Computed values

r2SCAN meta-GGA gives monoclinic C4H8Cl3NO (space group Cc, No. 9) a r2SCAN gap without SOC of 4.07 eV.
r2SCAN+rVV10 predicts that orthorhombic CeSCl (space group Pbca, No. 61) has an effective density of states in the valence band at 300 K of 2e+20 per cm³, a VB1–VB2 splitting in the spin channel of the VBM of 0.00 eV and an energy offset to the valence-band maximum of the other spin channel of 1.59 eV.
r2SCAN meta-GGA predicts that rhombohedral ScZrZn17 (space group R3m, No. 160) has a reflectivity for light of wavelength 450 nm of 58 %, a reflectivity for light of wavelength 550 nm of 56 %, a reflectivity for light of wavelength 633 nm of 57 % and a reflectivity for light of wavelength 650 nm of 57 %.
r2SCAN meta-GGA gives tetragonal BaZn2GaAl (space group I4mm, No. 107) a shear modulus of 34.0 GPa, a Young's modulus of elasticity of 84.0 GPa, a lateral contraction ratio ν of 0.24, a crystal density of 5.43 g/cm^3, a bulk modulus of 52.8 GPa and a universal anisotropy index (5G_V/GR + KV/KR − 6) of 0.40.
r2SCAN meta-GGA gives trigonal ordered Ta0.75Nb0.25V2 (space group P3m1, No. 156) an imaginary dielectric function ε2 (interband only) at 0.5 eV of 65, an imaginary dielectric function ε2 (interband only) at 0.75 eV of 55, an imaginary dielectric function ε2 (interband only) at 1 eV of 50, an imaginary dielectric function ε2 (interband only) at 1.25 eV of 42, an imaginary dielectric function ε2 (interband only) at 1.5 eV of 42 and an imaginary dielectric function ε2 (interband only) at 2 eV of 38.
r2SCAN meta-GGA predicts that orthorhombic Y6In5Al (space group Cmmm, No. 65) has a dNN(Y–Al) of 3.19 Å and a dNN(Y–In) of 3.21 Å.
r2SCAN meta-GGA gives TaAu5 (space group P4/mmm) a dNN(Ta–Au) of 2.85 Å and a smallest gold–gold separation d_min of 2.91 Å.
r2SCAN meta-GGA predicts that tetragonal Mg2TiRh4Ge (space group P4/mmm, No. 123) has an imaginary dielectric function ε2 (interband only) at 0.5 eV of 23, an imaginary dielectric function ε2 (interband only) at 0.75 eV of 26, an imaginary dielectric function ε2 (interband only) at 1 eV of 24, an imaginary dielectric function ε2 (interband only) at 1.25 eV of 25, an imaginary dielectric function ε2 (interband only) at 1.5 eV of 21 and an imaginary dielectric function ε2 (interband only) at 2 eV of 21.
r2SCAN meta-GGA gives tetragonal ScPdCuSi2 (space group I-4m2, No. 119) a CIELAB lightness L* of 74, a redness (a*) of 1, a colour coordinate b* of 1 and a chroma in the CIE L*a*b* colour space of 2.
r2SCAN meta-GGA predicts that cubic Mn2RhSn has an on-site magnetic moment m_Sn of 0.03 μ_B.
r2SCAN+U predicts that monoclinic KScNpCl6 (space group C2/c, No. 15) has a mean Bader atomic volume of potassium of 22.3 Å3, a mean Bader atomic volume of scandium of 11.5 Å3, a mean Bader atomic volume of neptunium of 22.1 Å3 and a mean Bader atomic volume of chlorine of 34.9 Å3.
r2SCAN meta-GGA gives hexagonal CuTi4N2S (space group P-6m2, No. 187) a CIELAB lightness L* of 78, a redness (a*) of -1, a colour coordinate b* of 2 and a chroma in the CIE L*a*b* colour space of 2.
r2SCAN meta-GGA gives SrRh2P2 (space group P3221) a mean Bader atomic volume of strontium of 17.8 Å3, a mean Bader atomic volume of rhodium of 19.2 Å3 and a mean Bader atomic volume of phosphorus of 18.1 Å3.
r2SCAN meta-GGA predicts that tetragonal Pt5AgGe (space group P4/mmm, No. 123) has a ratio of absorption cross-section to particle volume for a small sphere suspended in water at wavelengths of 400 to 700 nm of 17 μm²/μm³ and a ratio of absorption cross-section to particle volume for a small sphere suspended in water at wavelengths of 700 to 1350 nm of 3.9 μm²/μm³.
r2SCAN meta-GGA predicts that orthorhombic CaPt5Ga2 (space group Immm, No. 71) has a Fermi-level density of states g(EF) in the presence of SOC of 0.31 per eV per atom.
r2SCAN + SOC gives monoclinic C7H5AgN4 (space group P21/c, No. 14) a r2SCAN+SOC band gap of 3.33 eV.
r2SCAN shifted to the HSE06 gap gives monoclinic MgPtAu2O4 (space group P2/m, No. 10) a refractive index along the b axis at 589 nm of 2.72, a refractive index at 589 nm at 5° to the c axis of 2.93 and a principal refractive index at 589 nm (axis close to the bc-plane normal) of 3.16.
r2SCAN meta-GGA gives Pt5B2 (space group C2/c) a CIELAB lightness L* of 79, a redness (a*) of 1, a colour coordinate b* of 7 and a chroma in the CIE L*a*b* colour space of 7.
r2SCAN+rVV10 shifted to the HSE06 gap predicts that orthorhombic NaAgSnBr4 (space group Imma, No. 74) has a static refractive index n(0) of 2.07, a high-frequency relative permittivity of 4.29, a n(589 nm) of 2.18, a birefringence in the long-wavelength limit of 0.025, an optical anisotropy Δn (589 nm) of 0.021 and a νd of 13.
r2SCAN meta-GGA predicts that tetragonal HfNbMo2 (space group P4/mmm, No. 123) has a mean Bader atomic volume of hafnium of 14.7 Å3, a mean Bader atomic volume of niobium of 15.2 Å3 and a mean Bader atomic volume of molybdenum of 19.8 Å3.
As measured, FeO(OH) (Cmc21) has a refractive index of 2.51 (lepidocrocite, γ, at 589 nm, greatest principal value). As measured, FeO(OH) (goethite, Pnma) has a size of the birefringence of 0.14 (at 589 nm, gamma minus alpha). r2SCAN+U+rVV10 shifted to the HSE06 gap predicts that γ-FeO(OH) (space group Cmc21) has a static refractive index n(0) of 2.05, a high-frequency relative permittivity of 4.19, a n(589 nm) of 2.14, a birefringence in the long-wavelength limit of 0.261, an optical anisotropy Δn (589 nm) of 0.334 and a νd of 15.
r2SCAN meta-GGA predicts that rhombohedral Zr3TaZn8 (space group R3m, No. 160) has an elastic stiffness C11 of 231 GPa, an elastic stiffness C12 of 72.8 GPa, an elastic stiffness C13 of 71.6 GPa, an elastic stiffness C33 of 233 GPa, an elastic stiffness C44 of 76.8 GPa and an elastic stiffness C14 of -0.7 GPa.
r2SCAN+U predicts that RbPb2CeCl8 (space group P2/m) has an average net Bader charge per Rb atom of 0.87 e, an average net Bader charge per Pb atom of 1.37 e, an average net Bader charge per Ce atom of 2.11 e and an average net Bader charge per Cl atom of -0.72 e.
r2SCAN meta-GGA predicts that hexagonal Ti7Nb3Ga3Sb3 (space group P-62m, No. 189) has a net magnetic moment μ of 0.00 Bohr magnetons per atom.
r2SCAN meta-GGA predicts that Rb2W3O9(TeO3) (space group P31c) has a computed direct gap Eg,dir with spin-orbit coupling included of 3.03 eV.
r2SCAN meta-GGA predicts that KAg3Cd(CN)6 (space group P312) has a m* of holes parallel to the (001) plane of 1.5 m_e and a hole effective mass along c of 3.0 m_e.
r2SCAN meta-GGA gives hexagonal Mg3CoRh2Sn3 (space group P-62m, No. 189) an imaginary dielectric function ε2 (interband only) at 0.5 eV of 82, an imaginary dielectric function ε2 (interband only) at 0.75 eV of 50, an imaginary dielectric function ε2 (interband only) at 1 eV of 32, an imaginary dielectric function ε2 (interband only) at 1.25 eV of 32, an imaginary dielectric function ε2 (interband only) at 1.5 eV of 27 and an imaginary dielectric function ε2 (interband only) at 2 eV of 14.
r2SCAN+rVV10 predicts that trigonal CsKPH (space group P3m1, No. 156) has a Cs 5p electron count per atom (filled states) of 6.0, an occupied Cs 5p band centre relative to the VBM of -9.33 eV, a K 3p electron count per atom (filled states) of 6.0, an occupied K 3p band centre relative to the VBM of -14.64 eV, a P 3p electron count per atom (filled states) of 4.5 and an occupied P 3p band centre relative to the VBM of -0.91 eV.
r2SCAN shifted to the HSE06 gap gives orthorhombic KCaPO4 (space group Pnma, No. 62) an optical absorption edge at 1 μm⁻¹ (direct transitions only) of 7.63 eV, a computed blueshift of the absorption onset from the bandgap of 0.42 eV, an optical absorption edge at 10 μm⁻¹ (direct transitions only) of 8.31 eV, a linear absorption coefficient (direct transitions, 589 nm) of 0.00 per μm and a photovoltaic efficiency limit of a 0.5 μm film from direct optical transitions of 0.0 %.
r2SCAN+rVV10 predicts that rhombohedral RbRu(NH3)6(ClO4)2Cl2 (space group R-3, No. 148) has a Rb 4p electron count per atom (filled states) of 6.0, an occupied Rb 4p band centre relative to the VBM of -9.39 eV, a Ru 4d electron count per atom (filled states) of 6.4, an occupied Ru 4d band centre relative to the VBM of -1.70 eV, an O 2p electron count per atom (filled states) of 4.7 and an occupied O 2p band centre relative to the VBM of -4.24 eV.
r2SCAN meta-GGA predicts that cubic MgHfCoIr (space group F-43m, No. 216) has an ωp of 3.82 eV, an rms electron group velocity at EF of 4.83 ×10⁵ m/s and a ρλ of 18.0 ×10⁻¹⁶ Ω m².
r2SCAN meta-GGA gives hexagonal TmAgPb (space group P-62m, No. 189) a mean Bader atomic volume of thulium of 17.9 Å3, a mean Bader atomic volume of silver of 22.6 Å3 and a mean Bader atomic volume of lead of 30.9 Å3.